First-principles data

crystal & space group & system & method & remark & result \\
\hline
InAl$_{2}$PAs$_{2}$ & No. 119 & uniaxial strain ∥ [110]: -3%, transverse dimensions constant & GGA-PBEsol & - & strain energy per atom 7.146 meV/atom; applied uniaxial stress (σ > 0 for tension) -3.226 GPa \\
HfCoGe2 & P4/nmm & +4.5% biaxial strain in the (110) plane & HSE & - & strain energy per atom 56.41 meV/atom; average in-plane stress (σ$_{xx}$ + σ$_{yy}$)/2 (tensile > 0) 11.81 GPa \\
Sr$_{2}$CdAsSb & No. 36 & ε$_{biax}$ = +1.5% in the (010) plane & PET-OMat-S (machine-learned potential) & - & strain energy per atom 3.223 meV/atom; average in-plane stress (σ$_{xx}$ + σ$_{yy}$)/2 (tensile > 0) 1.033 GPa \\
scheelite-type HfSiO$_{4}$ & No. 88 & ε$_{biax}$ = -2.4% in the (110) plane & OFR2 & - & strain energy per atom 16.50 meV/atom; average in-plane stress (σ$_{xx}$ + σ$_{yy}$)/2 (tensile > 0) -11.25 GPa \\
orthorhombic KNbO$_{3}$ & - & +1.6% (010) biaxial strain, out-of-plane dimension fixed & r2SCAN+D3(BJ)-ATM & - & strain energy per atom 7.458 meV/atom; average in-plane stress (σ$_{xx}$ + σ$_{yy}$)/2 (tensile > 0) 5.529 GPa \\
AgLi$_{2}$LaP$_{2}$ & No. 164 & uniaxial strain ∥ [0001]: +3%, transverse dimensions constant & r2SCAN+SOC & - & strain energy per atom 6.443 meV/atom; applied uniaxial stress (σ > 0 for tension) 3.663 GPa \\
TeS$_{2}$ & No. 164 & +3% (0001) biaxial strain, out-of-plane dimension fixed & PET-OMat-S+D3(BJ) (machine-learned potential) & - & strain energy per atom 15.11 meV/atom; average in-plane stress (σ$_{xx}$ + σ$_{yy}$)/2 (tensile > 0) 3.101 GPa \\
MgZnSSe & No. 160 & -2.4% (10-10) biaxial strain, out-of-plane dimension fixed & GGA-PBEsol & - & strain energy per atom 12.98 meV/atom; average in-plane stress (σ$_{xx}$ + σ$_{yy}$)/2 (tensile > 0) -3.686 GPa \\
LiNbO3-type ZnTiO3 & R3c & +3% biaxial strain in the (0001) plane & r²SCAN & - & strain energy per atom 22.23 meV/atom; average in-plane stress (σ$_{xx}$ + σ$_{yy}$)/2 (tensile > 0) 11.28 GPa \\
Ca4Po3Te & Pm-3m & +2.4% biaxial strain in the (001) plane & r²SCAN & - & strain energy per atom 10.29 meV/atom; average in-plane stress (σ$_{xx}$ + σ$_{yy}$)/2 (tensile > 0) 1.877 GPa \\
Nb$_{2}$PtAl$_{3}$ & No. 65 & ε$_{biax}$ = +2% in the (001) plane & PET-OMAD-S (machine-learned potential) & - & strain energy per atom 8.542 meV/atom; average in-plane stress (σ$_{xx}$ + σ$_{yy}$)/2 (tensile > 0) 4.351 GPa \\
SnSi$_{2}$ & No. 119 & ε$_{biax}$ = +2% in the (001) plane & r²SCAN & - & strain energy per atom 7.708 meV/atom; average in-plane stress (σ$_{xx}$ + σ$_{yy}$)/2 (tensile > 0) 2.444 GPa \\
BiSeBr & No. 11 & shear strain of +3.38% between the [010] and [100] directions & LDA & - & strain energy per atom 0.786 meV/atom; shear stress τ 0.244 GPa \\
MgLaCuP$_{2}$ & No. 156 & ε$_{biax}$ = -2.4% in the (11-20) plane & r2SCAN+SOC & - & strain energy per atom 12.69 meV/atom; average in-plane stress (σ$_{xx}$ + σ$_{yy}$)/2 (tensile > 0) -4.244 GPa \\
ordered Mg$_{0.5}$Hg$_{0.5}$Se & No. 115 & ε$_{biax}$ = +3.6% in the (001) plane & r2SCAN+SOC & - & strain energy per atom 8.904 meV/atom; average in-plane stress (σ$_{xx}$ + σ$_{yy}$)/2 (tensile > 0) 1.406 GPa \\
Pb$_{3}$SnSeTe$_{3}$ & No. 123 & ε$_{biax}$ = +3% in the (001) plane & GGA-PBEsol & - & strain energy per atom 21.98 meV/atom; average in-plane stress (σ$_{xx}$ + σ$_{yy}$)/2 (tensile > 0) 3.402 GPa \\
Ag$_{3}$CuIn$_{2}$ & No. 6 & shear strain of +1.5% between the [001] and [010] directions & PET-OMat-S (machine-learned potential) & - & strain energy per atom 0.282 meV/atom; shear stress τ 0.300 GPa \\
In$_{2}$Al$_{2}$NP$_{3}$ & No. 38 & ε$_{biax}$ = -4.5% in the (001) plane & vdW-DF2 & - & strain energy per atom 32.07 meV/atom; average in-plane stress (σ$_{xx}$ + σ$_{yy}$)/2 (tensile > 0) -5.385 GPa \\
Cu$_{2}$HgGeS$_{2}$Te$_{2}$ & No. 42 & ε$_{biax}$ = -1.6% in the (010) plane & HSE & - & strain energy per atom 4.166 meV/atom; average in-plane stress (σ$_{xx}$ + σ$_{yy}$)/2 (tensile > 0) -1.740 GPa \\
rock-salt ZnO & Fm-3m & -1.5% uniaxial strain along [111], other dimensions held & r²SCAN & - & strain energy per atom 2.213 meV/atom; applied uniaxial stress (σ > 0 for tension) -4.897 GPa \\
In$_{2}$Ga$_{3}$NAs$_{4}$ & No. 160 & +3% (0001) biaxial strain, out-of-plane dimension fixed & r²SCAN & - & strain energy per atom 20.72 meV/atom; average in-plane stress (σ$_{xx}$ + σ$_{yy}$)/2 (tensile > 0) 4.627 GPa \\
Mg$_{2}$GaBiO$_{6}$ & No. 146 & -4.5% (10-10) biaxial strain, out-of-plane dimension fixed & mBEEF & - & strain energy per atom 56.59 meV/atom; average in-plane stress (σ$_{xx}$ + σ$_{yy}$)/2 (tensile > 0) -20.11 GPa \\
TiCo$_{2}$Ga & No. 225 & ε$_{biax}$ = +4.5% in the (001) plane & LDA & doubtful & strain energy per atom 30.88 meV/atom; average in-plane stress (σ$_{xx}$ + σ$_{yy}$)/2 (tensile > 0) 11.65 GPa \\
In$_{5}$P$_{3}$AsSb & No. 8 & ε$_{biax}$ = +0.75% in the (001) plane & r²SCAN & - & strain energy per atom 0.965 meV/atom; average in-plane stress (σ$_{xx}$ + σ$_{yy}$)/2 (tensile > 0) 0.731 GPa \\
In4GaAs3Sb2 & R3m & +0.5% biaxial strain in the (11-20) plane & SOGGA & - & strain energy per atom 0.367 meV/atom; average in-plane stress (σ$_{xx}$ + σ$_{yy}$)/2 (tensile > 0) 0.448 GPa \\
wurtzite BP & - & ε$_{biax}$ = -1% in the (0001) plane & GFN1-xTB (tight binding) & - & strain energy per atom 3.283 meV/atom; average in-plane stress (σ$_{xx}$ + σ$_{yy}$)/2 (tensile > 0) -4.478 GPa \\
In$_{2}$SbGaAlAs$_{5}$ & No. 8 & uniaxially strained by +4.5% along [001] & r²SCAN & - & strain energy per atom 9.906 meV/atom; applied uniaxial stress (σ > 0 for tension) 2.770 GPa \\
chalcopyrite-type CuPN$_{2}$ & - & uniaxial strain ∥ [001]: +2.4%, transverse dimensions constant & PET-OMat-S (machine-learned potential) & - & strain energy per atom 5.226 meV/atom; applied uniaxial stress (σ > 0 for tension) 7.130 GPa \\
CaC2-type BaO$_{2}$ & - & uniaxially strained by -0.75% along [001] & r²SCAN & - & strain energy per atom 0.391 meV/atom; applied uniaxial stress (σ > 0 for tension) -1.025 GPa \\
MgPb$_{2}$I$_{6}$ & No. 12 & uniaxial strain ∥ [010]: +3%, transverse dimensions constant & rVV10 & - & strain energy per atom 3.465 meV/atom; applied uniaxial stress (σ > 0 for tension) 0.879 GPa \\
Ca2Cu2PAs & P-6m2 & +0.8% uniaxial strain along [1-100] & MACE-MPA-0 (machine-learned potential) & - & strain energy per atom 0.490 meV/atom; applied uniaxial stress (σ > 0 for tension) 1.005 GPa \\
BeSe & No. 129 & uniaxial strain ∥ [100]: +1%, transverse dimensions constant & GFN1-xTB (tight binding) & - & strain energy per atom 0.629 meV/atom; applied uniaxial stress (σ > 0 for tension) 1.054 GPa \\